Calculations on Sc-doped wurtzite AlN with Sc on 33.3% of cation sites, filling adjacent (0001) planes one after another (supercell of Al32Sc16N48, σij = 0 for all components) with r2SCAN+rVV10 (remark: this method missed its lab check) yield a k_t² of 9.0 %.
Calculations on Lu-doped wurtzite GaN with Lu on 8.33% of cation sites ((0001) layer biaxially strained by +2%, one Ga44Lu4N48 quasirandom cell, no configurational averaging) with r2SCAN+rVV10 (remark: not checked against measurements) yield a k_t² of 5.8 %.
With LDA, we obtain for w-GaN with Zn at 12.5% of the metal sites and charge-balancing vacancies at 4.17% of the N sites (0 GPa, Ga42Zn6N46 quasirandom supercell, single configuration) (remark: not checked against measurements) a k_t² of 1.9 %.
Calculations on In-doped wurtzite GaN with In on 16.7% of cation sites ((0001) layer biaxially strained by +2%, one Ga40In8N48 quasirandom cell, no configurational averaging) with r2SCAN (remark: not checked against measurements) yield a k_t² of 3.5 %.
Calculations on wurtzite AlN with Mg on 16.7% of the cation sites and Zr on 16.7% of the cation sites ((0001) film at +1% biaxial strain, one quasi-random Al32Mg8Zr8N48 cell) with PBEsol (remark: the same calculation in r2SCAN+rVV10 missed its lab check) yield a k_t² of 25.8 %.
Calculations on Al-doped wurtzite Ga0.75Sc0.25N with Al on 16.7% of cation sites (0 GPa, Ga28Sc12Al8N48 quasirandom supercell, single configuration) with HSE06 (remark: not checked against measurements) yield a k_t² of 8.4 %.
Calculations on La-doped wurtzite Al0.83Sc0.17N with La on 4.17% of cation sites (0 GPa, Al38Sc8La2N48 quasirandom supercell, single configuration) with HSE06 (remark: the same calculation in r2SCAN+rVV10 missed its lab check) yield a k_t² of 10.4 %.
Calculations on wurtzite AlN with Sc on 25% of the cation sites ((0001) film at +1% biaxial strain, one quasi-random Al36Sc12N48 cell) with r2SCAN (remark: the same calculation in r2SCAN+rVV10 missed its lab check) yield a k_t² of 19.6 %.
Calculations on La-doped wurtzite AlN with La on 16.7% of cation sites, filling adjacent (0001) planes one after another (supercell of Al40La8N48, σij = 0 for all components) with r2SCAN (remark: the same calculation in r2SCAN+rVV10 missed its lab check) yield a k_t² of 4.5 %.
With r2SCAN, we obtain for wurtzite Al0.67Sc0.33N with Lu on 16.7% of the cation sites (stress-free, one quasi-random Al24Sc16Lu8N48 cell) (remark: the same calculation in r2SCAN+rVV10 missed its lab check) a k_t² of 29.4 %.
With LDA, we obtain for wurtzite AlN with Y on 33.3% of the cation sites ((0001) film at -2% biaxial strain, one quasi-random Al32Y16N48 cell) (remark: the same calculation in r2SCAN+rVV10 missed its lab check) a k_t² of 10.1 %.
With r2SCAN, we obtain for Zn0.67Mg0.33O (wurtzite), La content 8.33% of cation sites, compensating cation vacancies 4.17% of cation sites (0 GPa, Zn26Mg16La4O48 quasirandom supercell, single configuration) (remark: not checked against measurements) a k_t² of 14.1 %.